transition-state theory on r²SCAN+rVV10 run on a-MoO3 surface (4.1 OH nm⁻²) representing the native oxide of molybdenum, reaction O-H* + MoO2Br2 → O-MoO2Br* + HBr, 1.46 nm² slab cell, gas phase at 10 Pa (remark: this method missed its lab check on sticking probabilities; an upper limit; from a constrained structure, not a true saddle; one patch of a glass that a learned potential made; with estimated vibrations) finished: log10 of the net rate per site in s⁻¹, ignoring competing reactions (150 °C) = -2.2, log10 of the net rate per site in s⁻¹, ignoring competing reactions (250 °C) = -2.0, log10 of the net rate per site in s⁻¹, ignoring competing reactions (350 °C) = -1.8, log10 of the net rate per site in s⁻¹, ignoring competing reactions (450 °C) = -1.7